Ag3 Bi1 O4 (P-43n)
functional: MACE-MPA-0 (machine-learned potential)
volume per atom: 15 Å³ per atom